First-principles data

Tb2Al3Si2 (#12) by r2SCAN => smallest silicon–silicon separation d_min 2.38 Å, dNN(Al–Si) 2.61 Å, dNN(Tb–Si) 2.89 Å
La2Rh4Sb3 (#64) by r2SCAN => dNN(Rh–Sb) 2.67 Å, dNN(La–Rh) 2.92 Å
ScCl3·6H2O (#14) by r²SCAN+rVV10 => dNN(O–H) 0.98 Å, dNN(H–Cl) 2.07 Å, dNN(Sc–O) 2.12 Å
Sr3Te4O11 (P-1) by r2SCAN => dNN(Te–O) 1.85 Å, dNN(Sr–O) 2.44 Å
La3GaN (#221) by r²SCAN+rVV10 => dNN(La–N) 2.52 Å, dNN(La–Ga) 3.57 Å
Na5CrBr8 (#65) by r²SCAN+U+rVV10 => dNN(Cr–Br) 2.54 Å, dNN(Na–Br) 2.87 Å
Y3Ge2Se (#71) by r2SCAN => dNN(Y–Ge) 2.90 Å, dNN(Y–Se) 2.92 Å
Au2B2SeS3 (#5) by r2SCAN => dNN(B–S) 1.93 Å, dNN(B–Se) 2.12 Å, dNN(Au–S) 2.42 Å